Simulation summary

Task: estimate the RPBE + transition-state theory with a kT/h prefactor result for O-vacancy defect near the interface between SiO2 and Si(001) (0.0 Å into the Si from interface 1, total charge 0, reaction: among the atoms of Si-Si + HCl, a step that breaks Si-Si and Cl-H and forms Si-H, Si-H and Si-Cl) (remark: one path at one site in one model; a more direct path may be much lower; not checked against measurements).
Answer: log10(k_forward [s⁻¹]), ZPE included, at 125 °C -0.7, log10(k_forward [s⁻¹]), ZPE included, at 400 °C 5.1, log10(k_reverse [s⁻¹]) at 125 °C, incl. ZPE 6.3 and log10(k_reverse [s⁻¹]) at 400 °C, incl. ZPE 9.3

Task: estimate the r2SCAN + transition-state theory with a kT/h prefactor result for a near-interface C dangling bond with three Si neighbours in SiO2 on the polar 4H-SiC surfaces (0.8 Å into the 4H-SiC from interface 2, the C face, (000-1), of 4H-SiC against SiO2, total charge +1, reaction: among the atoms of C-H + H in a bond of the channel, a step that breaks C-H and Si-H and forms C-H and C-Si) (remark: one path at one site in one model; a more direct path may be much lower; the same calculation in HSE06 missed its lab check).
Answer: log10(k_forward [s⁻¹]), ZPE included, at 125 °C 3.5 and log10(k_forward [s⁻¹]), ZPE included, at 400 °C 7.6

Task: estimate the HISS + transition-state theory with a kT/h prefactor result for oxygen vacancy near the a-HfO2/a-SiO2 interface (0.6 Å into the amorphous HfO2 from interface 2, total charge 0, reaction: the O vacancy + H2 → 2 H on its cations) (remark: one path at one site in one model; not checked against measurements).
Answer: log10(k_forward [s⁻¹]), ZPE included, at 125 °C 6.0, log10(k_forward [s⁻¹]), ZPE included, at 400 °C 9.0, log10(k_reverse [s⁻¹]) at 125 °C, incl. ZPE -17.7 and log10(k_reverse [s⁻¹]) at 400 °C, incl. ZPE -5.0

Task: estimate the HISS + transition-state theory with a kT/h prefactor result for a Si dangling bond (backed by three Si, a centre of the Pb family) near the interface of SiO2 on Si0.75Ge0.25(110) with the in-plane lattice parameter of the Si0.75Ge0.25 fixed to that of Si (0.7 Å into the Si0.75Ge0.25 from interface 2, total charge -1, reaction: Si-H + H in a bond of the channel → bare Si + H2) (remark: one path at one site in one model; the bonds that change differ from those named; a higher saddle may be missing; a lower spin state wasn't relaxed; the same calculation in HSE06 missed its lab check).
Answer: log10(k_forward [s⁻¹]), ZPE included, at 125 °C 0.4, log10(k_forward [s⁻¹]), ZPE included, at 400 °C 5.7, log10(k_reverse [s⁻¹]) at 125 °C, incl. ZPE -2.3 and log10(k_reverse [s⁻¹]) at 400 °C, incl. ZPE 4.2

Task: estimate the r2SCAN + transition-state theory with a kT/h prefactor result for Si dangling bond with two Si and one O back bonds near the Si(001)/HfO2 interface (0.4 Å into the Si from interface 1, the upper (001) face of Si against HfO2, total charge 0, reaction: Si-H + H2O → Si-OH + H2) (remark: one path at one site in one model; more than one step, with one saddle converged; the reactants have a lower arrangement; the start differs between HSE06 and r2SCAN; not checked against measurements).
Answer: log10(k_forward [s⁻¹]), ZPE included, at 125 °C 2.3 and log10(k_forward [s⁻¹]), ZPE included, at 400 °C 6.9

Q: What does HSE06 + transition-state theory with a kT/h prefactor give for a near-interface Si dangling bond with three Si back-bonds at HfSiO4/Si(001) (0.5 Å into the Si from interface 2, the lower (001) face of Si against HfSiO4, total charge 0, reaction: Si-F + H2O → Si-OH + HF) (remark: one path at one site in one model; an end point may not be fully relaxed; not checked against measurements)?
A: The log10(k_forward [s⁻¹]), ZPE included, at 125 °C is 6.0, the log10(k_forward [s⁻¹]), ZPE included, at 400 °C is 9.1, the log10(k_reverse [s⁻¹]) at 125 °C, incl. ZPE is 4.8 and the log10(k_reverse [s⁻¹]) at 400 °C, incl. ZPE is 8.3.

Task: estimate the HISS + transition-state theory with a kT/h prefactor result for a threefold-coordinated Ge with two Si and one Ge neighbours and an unpaired dangling bond, near SiO2 on relaxed Si0.5Ge0.5(001) (1.4 Å into the Si0.5Ge0.5 from interface 1, total charge 0, reaction: Ge• + H2O → Ge-OH + H) (remark: one path at one site in one model; the released atom ends up bonded, not free; not checked against measurements).
Answer: log10(k_forward [s⁻¹]), ZPE included, at 125 °C -7.0, log10(k_forward [s⁻¹]), ZPE included, at 400 °C 1.4, log10(k_reverse [s⁻¹]) at 125 °C, incl. ZPE 1.6 and log10(k_reverse [s⁻¹]) at 400 °C, incl. ZPE 6.4

Task: estimate the r2SCAN + transition-state theory with a kT/h prefactor result for a Ge dangling bond (backed by three Ge) near the interface of GeO2 on Ge(001) (1.5 Å into the Ge from interface 2, total charge -1, reaction: Ge-H + H in a bond of the channel → bare Ge + H2) (remark: one path at one site in one model; the bonds that change differ from those named; may include a change elsewhere in the stack; an end point may not be fully relaxed; not checked against measurements).
Answer: log10(k_forward [s⁻¹]), ZPE included, at 125 °C -1.1 and log10(k_forward [s⁻¹]), ZPE included, at 400 °C 4.8

Task: estimate the r2SCAN+rVV10 + transition-state theory with a kT/h prefactor result for a near-interface Si-O bond (regular, non-defective) in the SiO2/Ge(001) stack (1.8 Å into the amorphous SiO2 from interface 1, total charge 0, reaction: Si-O + H2 → Si-H + H-O) (remark: one path at one site in one model; may include a change elsewhere in the stack; not checked against measurements).
Answer: log10(k_forward [s⁻¹]), ZPE included, at 125 °C -18.7, log10(k_forward [s⁻¹]), ZPE included, at 400 °C -5.5, log10(k_reverse [s⁻¹]) at 125 °C, incl. ZPE -0.5 and log10(k_reverse [s⁻¹]) at 400 °C, incl. ZPE 5.2

Task: estimate the r2SCAN + transition-state theory with a kT/h prefactor result for a Si dangling bond backed by two Si and one Ge near the interface of the HfO2/SiO2 stack on Si0.75Ge0.25(001) strained to Si (0.4 Å into the Si0.75Ge0.25 from interface 1, the upper (001) face of Si0.75Ge0.25 against SiO2, total charge 0, reaction: Si-H + H2O → Si-OH + H2) (remark: one path at one site in one model; more than one step, with one saddle converged; not checked against measurements).
Answer: log10(k_forward [s⁻¹]), ZPE included, at 125 °C -22.6 and log10(k_forward [s⁻¹]), ZPE included, at 400 °C -7.9